According to DFT-r2SCAN, NaFeOSe in Pna2₁, No. 33 has a formation energy of -1.3 eV per atom.

At the DFT-r2SCAN level, PdAg₂Ga₆ in P3̄m1, No. 164 shows a formation energy of -0.1 eV per atom.